Calculated properties

1. InMgLi₂ [Fm3̄m]: DFT (PBEsol) bulk elastic modulus 33 GPa
2. rocksalt lead selenide: r2SCAN meta-GGA bulk elastic modulus 53 GPa; vs observed: bulk modulus = 54 GPa (cubic, from single-crystal elastic constants)